[r2SCAN meta-GGA] Sr2AmRuO6 in P21/c: total magnetic moment per atom = 0.30 μ_B/atom
[r2SCAN meta-GGA] ScPtCu in #63: scandium 3d density of states at the Fermi energy per eV per scandium atom = 0.55, platinum 5d density of states at the Fermi energy per eV per platinum atom = 0.11, copper 3d density of states at the Fermi energy per eV per copper atom = 0.093
[r²SCAN+rVV10] RbLi₂PSe₄ in #121: principal EFG component Vzz at the Rb site = 0.067 ×10²¹ V/m², EFG asymmetry parameter η at the Rb site = 0.00, absolute value of the nuclear quadrupole coupling constant of rubidium = 0.217 MHz, highest Rb NQR frequency = 0.108 MHz, principal EFG component Vzz at the Li site = 0.123 ×10²¹ V/m², EFG asymmetry parameter η at the Li site = 0.00
[r2SCAN meta-GGA] Mn₂TaGa in #225: Bader partial charge averaged over Mn sites = 0.02 e, Bader partial charge averaged over Ta sites = 0.38 e, Bader partial charge averaged over Ga sites = -0.43 e